{"compound": "In2Al2As2PSb", "space_group": "Cm", "method": "DFT-PBEsol", "In2Al2P3Sb–In2Al2As3Sb mixing energy (Cm endmembers as reference) [meV/atom]": 1.617}